DFT results

1. Cs2CAs2 (space group I4/mmm): SCAN0 calculated E_gap 2.77 eV
2. PN2Cl5 (space group P1): HSE06+D3 (remark: doubtful) effective mass of electrons 2.82 m_e